Computed values

We ran PBEsol+DMFT on a Pd-on-As substitution in Cu3AsS4 [#215] (substitution level 1/4) and found that its highest long-lived on-site d-electron moment in the paramagnetic (PM) phase is 0.183 μB and its largest instantaneous d-shell moment m_inst is 0.973 μB. We ran PBEsol+DMFT on a Ti-on-Cd substitution in wurtzite cadmium(II) sulfide (12.5% Ti doping) and found that its highest long-lived on-site d-electron moment in the paramagnetic (PM) phase is 1.920 μB and its largest instantaneous d-shell moment m_inst is 2.102 μB. When TiMnRuAl [#216] is calculated with PBEsol+DMFT, the highest long-lived on-site d-electron moment in the paramagnetic (PM) phase is 2.036 μB and the largest instantaneous d-shell moment m_inst is 2.623 μB. When Ti2Pt2InSb [I-42d] is calculated with PBEsol+DMFT, the highest long-lived on-site d-electron moment in the paramagnetic (PM) phase is 0.000 μB and the largest instantaneous d-shell moment m_inst is 1.599 μB. When a Ni-on-Cr substitution in CrIr7 [#225] (substitution level 1/4) is calculated with PBEsol+DMFT, the highest long-lived on-site d-electron moment in the paramagnetic (PM) phase is 1.053 μB and the largest instantaneous d-shell moment m_inst is 2.328 μB. We ran PBEsol+DMFT on Hf3Ti7Ga3Sb3 [#189] and found that its highest long-lived on-site d-electron moment in the paramagnetic (PM) phase is 0.225 μB and its largest instantaneous d-shell moment m_inst is 1.658 μB. We ran PBEsol+DMFT on LiNbO3-type magnesium metatitanate and found that its highest long-lived on-site d-electron moment in the paramagnetic (PM) phase is 0.000 μB and its largest instantaneous d-shell moment m_inst is 1.173 μB. When Mg2RuIn [#63] is calculated with PBEsol+DMFT, the highest long-lived on-site d-electron moment in the paramagnetic (PM) phase is 0.072 μB, the largest instantaneous d-shell moment m_inst is 1.341 μB and the mass enhancement factor is 1.132. When a Pb-on-Al substitution (next to 4 Co and 4 Fe) in Fe3CoAl4 [#123] (substitution level 1/16) is calculated with PBEsol+DMFT, the highest long-lived on-site d-electron moment in the paramagnetic (PM) phase is 0.623 μB and the largest instantaneous d-shell moment m_inst is 1.740 μB. When a neutral B interstitial in MoSi [P4/nmm] (32-atom cell) is calculated with PBEsol+DMFT, the highest long-lived on-site d-electron moment in the paramagnetic (PM) phase is 0.078 μB and the largest instantaneous d-shell moment m_inst is 1.723 μB. When In substituting for V in 1T-VSe2 [P-3m1] (1 in 9) is calculated with PBEsol+DMFT, the highest long-lived on-site d-electron moment in the paramagnetic (PM) phase is 0.770 μB and the largest instantaneous d-shell moment m_inst is 2.027 μB. When a Re-on-Mn substitution in MnFeSi2 [#225] (substitution level 1/8) is calculated with PBEsol+DMFT, the highest long-lived on-site d-electron moment in the paramagnetic (PM) phase is 0.298 μB and the largest instantaneous d-shell moment m_inst is 1.781 μB. When a neutral missing As atom in SrCr2As2 [#139] (calculated in a cell of 25 atoms) is calculated with PBEsol+DMFT (remark: not the ground state), the highest long-lived on-site d-electron moment in the paramagnetic (PM) phase is 3.904 μB and the largest instantaneous d-shell moment m_inst is 4.067 μB. When CrWN2 [#8] is calculated with PBEsol+DMFT, the highest long-lived on-site d-electron moment in the paramagnetic (PM) phase is 2.369 μB and the largest instantaneous d-shell moment m_inst is 2.805 μB. When a Pt-on-Fe substitution in LiLa2FeO6 [#148] (substitution level 1/4) is calculated with PBEsol+DMFT (remark: not the ground state), the highest long-lived on-site d-electron moment in the paramagnetic (PM) phase is 2.840 μB and the largest instantaneous d-shell moment m_inst is 3.108 μB. We ran PBEsol+DMFT on TiCo2Ga [#225] and found that its highest long-lived on-site d-electron moment in the paramagnetic (PM) phase is 0.357 μB and its largest instantaneous d-shell moment m_inst is 1.576 μB.